Simulation summary

Σ25 (430)[001] symmetric tilt grain boundary in bcc Nb | DFT-r2SCAN | minimum Nb–Nb separation 2.57 Å